SrAgCu2Sb2 (P-3m1), (10-10) surface, 3.8 Å film by SOGGA (remark: doubtful: it includes the strain energy of another functional's geometry) => surface energy 0.94 J/m²
intermetallic BaHfAu2Ga2 (No. 187), (11-20) face, 6.7 Å slab by GGA-PBEsol => work function 3.70 eV
zinc-blende AsGa (No. 216), Sb_Ga center, 12.5% Sb doping by PBE0 (remark: doubtful) => net spin moment of the cell 0.248 μB, largest spin moment on one atom 0.015 μB
aluminum tantalum oxide AlTaO4 (No. 13) by r²SCAN => density 7.483 g/cm³, mean distance to the nearest neighbour 1.898 Å, lattice constant a 4.525 Å, lattice constant b 5.458 Å, lattice constant c 4.887 Å, β of the conventional cell 91.42 °; vs observed: AlTaO4 (alumotantite, Pbcn): density 7.47 g/cm³
intermetallic PdCu2Al (No. 216) by PET-MAD-S 1.6 (machine-learned potential) => elastic constant C11 137.4 GPa, elastic constant C12 145.9 GPa, elastic constant C44 85.06 GPa
SrLaIr2Ga2 (P-3m1), (11-20) surface, 4.3 Å film by r²SCAN => mean distance to the nearest neighbour 2.643 Å, distance between the film's outermost nuclei 3.108 Å, shortest distance between two atoms 2.436 Å
ordered YGa0.2Al0.8 (No. 123) by GGA-PBEsol => formation energy -0.48 eV per atom
intermetallic Pt2In3 (No. 164), Ag_Pt center, 16.7% Ag doping by HSE => density of states within about 0.4 eV of the Fermi level 0.214 states/eV per atom
AsC2GaMn4 (No. 187), (11-20) face, 7.3 Å slab by r²SCAN => density of states within about 0.2 eV of the Fermi level 0.442 states/eV per atom, spin polarisation near the Fermi level -4.30 %, largest spin moment on one atom 2.964 μB
L12-ordered CoPt3, Ni_Co center, 1 out of 8 by MACE-MPA-0 (machine-learned potential) => substitution energy -0.05 eV
strontium calcium antimonide SrCaSb (No. 139), (100) face, 12.1 Å slab by HSE12s (remark: doubtful: a missing or small moment may come from starting with too little spin, or none) => calculated band gap 0.00 eV
scandium nickel gallium silicide Sc2Ni2GaSi (No. 12) by r2SCAN+rVV10 (remark: doubtful: it includes the strain energy of another functional's geometry) => energy of mixing from ScNiGa and ScNiSi in the Imma structure 8.773 meV/atom
Sc5Co4Ga (P4/mmm), (110) surface, 6.6 Å film by HSE => magnetic moment 0.29 μB per atom
magnesium indium arsenide MgIn2As2, (10-10) surface slab, with a thickness of about 10 Å, orientation given in the ordered crystal's own axes by BEEF-vdW (remark: doubtful) => density of states within about 0.2 eV of the Fermi level 0.615 states/eV per atom
intermetallic ZrPd6Au2 (No. 12), (100) face, 16.8 Å slab by GGA-PBEsol => density of states within about 0.2 eV of the Fermi level 0.553 states/eV per atom
niobium telluride Nb3Te4 (No. 176), Na_Nb center, 1 out of 18 by HSE => density of states within about 0.4 eV of the Fermi level 0.208 states/eV per atom